First-principles data

[ensemble Monte Carlo (on r2SCAN's valleys corrected by HSE06, with an input set by hand)] InGaP2 (space group P3m1), bands: hse06, direction: fastest, kelvin: 300, field: 20, length: 50, height: 0.5 (remark: with an input chosen by hand): maximum drift velocity of electrons = 2.12 10⁷ cm/s, field at which electrons reach 90% of their maximum velocity = 11 kV/cm, field at the electrons' peak velocity = 16 kV/cm, fall of the electrons' velocity between the field of its maximum and twice that field = 29 %, drift velocity of electrons at 20 kV/cm = 2.03 10⁷ cm/s, mean energy of electrons at 20 kV/cm = 0.244 eV
[ensemble Monte Carlo (on r2SCAN's valleys corrected by HSE06)] ordered KIn0.75Al0.25P (space group Pm), bands: hse06, direction: fastest, kelvin: 300, field: 100, length: 50 (remark: with couplings borrowed from higher states, with the atoms held under strain): maximum drift velocity of electrons = 1.01 10⁷ cm/s, field at which electrons reach 90% of their maximum velocity = 79 kV/cm, fall of the electrons' velocity between the field of its maximum and twice that field = 18 %, drift velocity of electrons at 100 kV/cm = 1.00 10⁷ cm/s, mean energy of electrons at 100 kV/cm = 0.141 eV, mean velocity of electrons over their first 50 nm at 100 kV/cm = 1.03 10⁷ cm/s
[ensemble Monte Carlo (on r2SCAN's valleys corrected by HSE06)] HgZnS2 (space group R3m), bands: hse06, direction: fastest, kelvin: 300, field: 100, length: 50: maximum drift velocity of electrons = 1.99 10⁷ cm/s, field at which electrons reach 90% of their maximum velocity = 34 kV/cm, field at the electrons' peak velocity = 44 kV/cm, fall of the electrons' velocity between the field of its maximum and twice that field = 33 %, drift velocity of electrons at 100 kV/cm = 1.23 10⁷ cm/s, mean energy of electrons at 100 kV/cm = 1.146 eV
[ensemble Monte Carlo (on r2SCAN's valleys corrected by HSE06)] Cd2GaAlSb2Te2 (space group Pm), bands: hse06, direction: fastest, kelvin: 300, field: 100, length: 50: maximum drift velocity of electrons = 1.28 10⁷ cm/s, field at which electrons reach 90% of their maximum velocity = 6.3 kV/cm, fall of the electrons' velocity between the field of its maximum and twice that field = 16 %, drift velocity of electrons at 100 kV/cm = 0.54 10⁷ cm/s, mean energy of electrons at 100 kV/cm = 0.826 eV, mean velocity of electrons over their first 50 nm at 100 kV/cm = 3.90 10⁷ cm/s